First-principles data

PdSn2 (Cmce), (101) surface; r2SCAN meta-GGA; γ_surf 0.6 J m-2
Y3Ga5O12 (Ia-3d), (110) surface; r2SCAN meta-GGA; γ_surf 2.0 J m-2